Computed values

free-standing 6-cation-layer (0001) slab of hexagonal P-3m1 La₂O₃, indexed on a 3.9 × 3.9 × 6.1 Å cell, 2×2 cell, bare, doped with 1 Sc for La per 53 Å² cell, dopants in the outermost cation layer by PBEsol on r2SCAN+rVV10 geometries (remark: not checked against measurements; includes a lasting rearrangement of the host) → solution energy (taking up bixbyite Sc2O3 and giving off hexagonal La2O3) 0.842 eV per Sc, change in vacuum-level discontinuity on dopant incorporation (surface near the dopants minus remote surface) -1.51 eV
a free-standing (101) film of 6 cation layers cut from tetragonal (P42/nmc) Hf0.5Zr0.5O2, indexed on a 3.6 × 3.6 × 5.2 Å cell, Hf and Zr in alternate planes, bare, doped with 2 Sc for Hf and 1 O vacancy per 45 Å² cell, dopants in the second cation layer by PBEsol on r2SCAN+rVV10 geometries (remark: not checked against measurements; the doped film is only metastable) → scandium dissolution energy (bixbyite Sc₂O₃ in, monoclinic HfO₂ out) -0.134 eV per Sc, change in vacuum-level discontinuity on dopant incorporation (surface near the dopants minus remote surface) -0.88 eV